DFT results

Crystal  System  Theory  Remark  Result
gas-phase dissociative ionization e⁻ + MgCl(NMe2) → MgCl + NMe2⁺ + 2 e⁻  -  B2GP-PLYP-D3(BJ)//ωB97X-D3(BJ)  not checked against measurements; a ground state's spin is unsure; the ion is taken intact, though it has a lower isomer  thermochemical threshold energy at 0 K 11.63 eV
reaction SiO(OH)2(g) + e⁻ → Si(OH)2⁺(g) + O(g) + 2e⁻  -  r2SCAN-D4//ωB97X-D3(BJ)  not checked against measurements  thermochemical threshold energy at 0 K 14.67 eV
4-formula-unit SrTiO3 perovskite supercell with 3 Ba substituted for Sr  lowest arrangement found, (001) film at +1% biaxial strain, space group Pmm2, pseudocubic axes a ≤ b  DFT (PBEsol)  the same calculation in r2SCAN+rVV10 missed its lab check; for one orientation of the dopants; the cell is polar, so this may be a frozen ferroelectric's response; r2SCAN+rVV10 missed a lab check of how strain shifts anatase's soft mode; omits the quantum motion that keeps real SrTiO3 non-polar  soft-mode frequency along a 152 cm-1; soft-mode frequency along b 152 cm-1; soft-mode frequency along c 77 cm-1; soft-mode share of the ionic permittivity along a 0.18; soft-mode share of the ionic permittivity along b 0.18; soft-mode share of the ionic permittivity along c 0.95
decomposition of adsorbed CHCN to adsorbed CH and adsorbed CN on the W(110) surface  -  rev-vdW-DF2  -  C-C distance in the transition state (breaking bond) 1.94 Å; magnitude of the transition state's imaginary frequency (rigid slab) 376 cm-1; net Bader charge on the adsorbate in the transition state -2.08 e; zero-point correction to the forward barrier -0.05 eV
surface step CH2C(O)CHC(O)CHO* + O* → CH2C(O)CHC(O)CO* + OH* on the (111) face of copper  -  r2SCAN+rVV10//rev-vdW-DF2  the same calculation in rev-vdW-DF2 missed its lab check  activation barrier from the separately adsorbed reactants 1.24 eV
amorphous In-Ga-Zn oxide (In:Ga:Zn = 3:1:2)  Zn atom (bonded to 4 O at 1.95 to 2.08 Å), defect-free, quenched sample 1  DFT (r2SCAN)  such values missed their lab check; a learned potential made the glass  quadrupole coupling C_Q of ⁶⁷Zn -17.7 MHz; field-gradient asymmetry η 0.56
clean Si(111)-2x2, adatom model  reaction PH3(g) → PH2* + H* (dissociative adsorption; PH2 goes to the Si rest atom and H to the Si adatom) at an adatom and the nearest rest atom (bare Si and bare Si), in-plane supercell area 1.54 nm²  RPBE//r2SCAN+rVV10  r2SCAN+rVV10 missed its lab check on barriers; the path was followed in a higher electronic state  transition-state energy (relative to the separated reactants) 0.14 eV; reverse barrier 1.57 eV
CO2* → CO* + O* on Rh(211) precovered with 15.0 O/nm²  slab cell with a surface area of 1.07 nm²  rev-vdW-DF2  not checked against measurements; the surface itself rearranges; an adsorbed state may be short-lived; the search may have missed a lower arrangement of the layer  reaction energy (each species adsorbed separately) 1.92 eV